{"compound": "Hf4S5ClSe2", "space_group": "Cm", "system": "close pair", "method": "r²SCAN+D3(BJ)", "shortest distance between the two Cl atoms [Å]": 3.588}